Within r2SCAN, the (11-20) C14 zirconium dialuminide surface is found to have a surface energy of 1.72 J/m².